{"formula": "LaRhSi2(100) surface", "sg": "P21/m, no. 11", "case": "8.8-Å-thick slab", "xc": "PBEsol+DMFT", "highest long-lived on-site d-electron moment in the paramagnetic (PM) phase [Bohr magnetons]": 0.000, "largest equal-time local magnetic moment of any d shell [Bohr magnetons]": 1.182, "quasiparticle mass renormalisation": 1.020}